Computed values

According to DFT-HSE06, the C_i defect in non-crystalline SiN1.333 (remark: this method failed its lab check in oxides; a learned potential made the glass) has a standard deviation over sites of the transition level above valence band (+1/-1) of 0.35 eV.
According to DFT-HSE06, the Cr_W defect in non-crystalline WO3 (remark: this method failed its lab check; a learned potential made the glass; the carrier often lies away from the defect) has a standard deviation over sites of the transition level above valence band (-3/-4) of 0.26 eV.